{"compound": "Cl-covered Pt(111) (5.6 Cl atoms per nm² on the terrace)", "system": "etch step *PtCl + *Cl → PtCl2(g) (the Pt is an adatom, and takes Cl from the terrace), surface area of 1.07 nm² per cell", "method": "RPBE//r²SCAN+rVV10", "remark": "not checked against measurements; its electronic state is in doubt", "E_rxn to the adsorbed product state [eV]": -0.11, "ΔE_r to the lowest-energy adsorbed product found [eV]": -0.09}
{"compound": "gas-phase dissociation Ga(EtCp)Me2⁻ → Ga(EtCp)Me⁻ (rearranged) + CH3", "method": "ωB97M-V//ωB97X-D3(BJ)", "remark": "not checked against measurements", "dissociation energy at 0 K [eV]": 1.58}
{"compound": "bare Si(001)-2×1 surface", "system": "reaction C2H4(g) → C2H4* (addition to dangling bonds; one C atom bonds to each site) at neighbouring atoms of two dimers in one row (bare Ge and bare Ge), A = 2.36 nm² per surface cell", "method": "transition-state theory on RPBE//r²SCAN+rVV10", "remark": "r2SCAN+rVV10 missed its lab check on barriers; a state with two lone dangling bonds may have a lower, spin-polarized form", "lg(r/s⁻¹) per free surface site, gas → TS, 1 Torr, 400 °C": 0.4, "lg(r/s⁻¹) per free surface site, gas → TS, 1 Torr, 600 °C": 0.8, "lg(r/s⁻¹) per free surface site, gas → TS, 1 Torr, 800 °C": 1.1, "lg(r/s⁻¹) per free surface site, gas → TS, 1 Torr, 1000 °C": 1.3}
{"compound": "the reaction CH2N* → CH2* + N* on Ru(0001)", "method": "harmonic transition-state theory on r²SCAN+rVV10//rev-vdW-DF2", "remark": "the same calculation in rev-vdW-DF2 missed its lab check on barriers", "log10 of the forward rate constant in s⁻¹ at 200 °C": -1.3, "log10 of the forward rate constant in s⁻¹ at 300 °C": 1.3, "log10 of the forward rate constant in s⁻¹ at 400 °C": 3.2, "common logarithm of the rate constant of the back reaction in s⁻¹ per site, at 300 °C and unit coverages": -4.4}
{"compound": "TiN(111) fully covered by NH groups sitting where the next N atoms would be", "system": "reaction N-H* + MoO2Cl2 → N-MoO2Cl* + HCl, lateral cell area 0.93 nm², under 10 Pa of gas", "method": "transition-state theory on optB88-vdW//r²SCAN+rVV10", "remark": "r2SCAN+rVV10 missed its lab check on sticking probabilities", "common logarithm of the rate coefficient for the reverse process (per second) at 250 °C": -1.1, "log10 of the probability of reaction per gas-surface collision at 250 °C": -6.3}
{"compound": "single missing O atom in a stack of monoclinic HfO2(010) between two TiN(001) electrodes with 3.7 further O atoms per nm²", "system": "distance to the outermost electrode plane 6.7 Å, interface 2, in HfO2 (monoclinic), coordination 3 Hf, sheet density 9.4×10¹³ cm⁻²", "method": "r2SCAN meta-GGA", "remark": "one site in one model; includes a wider rearrangement of the stack; a lone defect's would differ; not checked against measurements", "E^f at E_F of the metal electrode, vs. O2 molecules [eV]": 5.72, "gettering energy of this site's O into the electrode on an inner N site, the N moving towards the interface or into it (negative if exothermic) [eV]": 6.65, "reaction energy for O scavenging from this site by an existing N vacancy in the electrode (negative = exothermic) [eV]": 1.38, "energy to move O from this site to the nearer interface (negative if favorable) [eV]": 3.37}
{"compound": "Si-rich a-SiN:H with 13 at.% H (Si52N56H16 model)", "system": "reaction Si-H + HF → Si-F + H2 of one molecule with one Si-H bond, at one 1.48 Å bond picked as typical, with the attacked Si bonded to 1 H and 3 N, and the leaving H to 1 Si, before the molecule comes", "method": "r²SCAN+rVV10", "remark": "the glass is a bond-switching model", "Bader effective charge of the Si being attacked [e]": 2.98, "partial charge (Bader) on the leaving H [e]": -0.66}
{"compound": "gaseous BFBr2", "system": "name: dibromofluoroborane", "method": "ωB97M-V without VV10//ωB97X-D3(BJ)", "dipole moment [D]": 0.34, "isotropic static electronic polarizability [Å^3]": 8.41}
{"compound": "Si-N bond breaking by H2O (H3PO4-assisted, aqueous, Si3N4 cluster model Si(NHSiH3)F2-NHSiH3)", "system": "associative pathway, 3 additional explicit waters, etchant concentration 1 mol/L", "method": "ωB97M-V/SMD//B3LYP-D4", "remark": "this method missed its lab check; the change with temperature is unreliable; ωB97M-V's Si-N barriers are far below those from measured etch rates", "overall free-energy barrier ΔG‡ (80 °C, largest climb from the reactants or any earlier minimum) [kJ mol⁻¹]": 64.0, "common logarithm of the transition-state theory (TST) rate per bond per second in 1 molar etchant at 80 °C": 3.4, "overall free-energy barrier ΔG‡ (160 °C, largest climb from the reactants or any earlier minimum) [kJ mol⁻¹]": 68.4, "common logarithm of the transition-state theory (TST) rate per bond per second in 1 molar etchant at 160 °C": 4.7}
{"compound": "Ni at the Σ5 (001) twist grain boundary in fcc Rh", "system": "one solute atom per 0.72 nm²", "method": "DFT (PBEsol)", "remark": "the same calculation in r2SCAN missed its lab check", "segregation energy at the most stable site, relative to a substitutional site in bulk Rh (negative = favorable segregation) [eV]": -0.18}
{"compound": "layered hexagonal (held flat) AlN with Mg on 16.7% of the cation sites and Ta on 8.33% of the cation sites", "system": "clamped to the wurtzite phase's (0001) plane at -2% biaxial strain, one quasi-random Al36Mg8Ta4N48 cell", "method": "DFT-LDA", "remark": "not checked against measurements", "lattice parameter a [angstrom]": 3.100, "cell length c [angstrom]": 4.483}
{"compound": "cyclo[CH2CH2CH2CH2CHCH]* on Al-terminated Al3Ti(110)", "method": "rev-vdW-DF2", "remark": "this method missed its lab check", "E_ad (negative = bound) [eV]": -0.58, "formation energy w.r.t. CH4(g) + H2(g) [eV]": 4.64}
{"compound": "β-Si3N4(0001) functionalized with NH2 at 6.0/nm² and NH at 6.0/nm²", "system": "gain peak (mostly the antisymmetric C-H stretch of CH3 bonded to N) in the infrared difference spectrum (after less before, reacting groups only, field normal to the surface, 20 cm-1 line width) of the step N-H* + SiMe2(NMe2)2 → N-SiMe(NMe2)2* + CH4, in-plane cell area of 1.5 nm²", "method": "r²SCAN+rVV10", "remark": "such values missed their lab check in r2SCAN+rVV10; the product may have lower forms", "harmonic vibrational frequency [cm-1]": 2989}
{"compound": "gaseous AsI", "system": "name: arsenic monoiodide", "method": "CCSD(T)//ωB97X-D3(BJ)", "remark": "not checked against measurements; probably a little low, as the bonds to iodine come out too short", "electron affinity (vertical) [eV]": 1.36, "vertical detachment energy of the anion [eV]": 1.50}
{"compound": "non-crystalline In-Ga oxide of metal composition In:Ga = 1:1", "system": "O atom (neighbours Ga at 1.84 Å (which has 4 O), Ga at 1.89 Å (4 O), In at 2.23 Å (5 O); 2.31 Å from the defect) at interstitial H (charge -1; as H on metal; nearest metals Ga at 1.6 Å, In at 1.8 Å, Ga at 3.3 Å, In at 3.3 Å and In at 3.5 Å)", "method": "r2SCAN meta-GGA", "remark": "such values missed their lab check; a learned potential made the glass; usually not the lowest form at this charge; includes a lasting rearrangement of the glass", "¹⁷O QCC (C_Q) [MHz]": 5.23, "asymmetry parameter η of the electric field gradient tensor": 0.30}
{"compound": "CoSi2", "space_group": "Fm-3m", "system": "Rh(Co) center", "method": "PBEsol + defect scattering theory", "remark": "not checked against measurements", "dρ_0/dc (c → 0) [μΩ cm per at.%]": 3.60}